Within HSE06 on r²SCAN geometries, an H atom (of a hydroxyl; nearest O at 0.971 and 2.15 Å; its O has Zn at 2.03 Å (which has 4 O), Zn at 2.17 Å (3 O), In at 2.22 Å (6 O)) at interstitial H (charge -1; as a hydroxyl; nearest metals Zn at 2.3 Å, Zn at 2.4 Å, In at 2.5 Å, Zn at 2.8 Å and Zn at 3.1 Å) in amorphous multicomponent oxide with In, Ga and Zn cations in a mole ratio of 1:1:2 (remark: such values missed their lab check, which had only other elements; a learned potential made the glass; metals trap two of the electrons, and in HSE06 such forms are almost never as stable as charge +1) is found to have a ²H quadrupole coupling C_Q (eQV_zz/h) of 0.289 MHz and an EFG asymmetry parameter η of 0.03.
gaseous Y(EtCp)⁻ (doublet, anion of: (ethylcyclopentadienyl)yttrium) was studied in ωB97X-D3(BJ), where its zero-point energy correction equals 3.776 eV.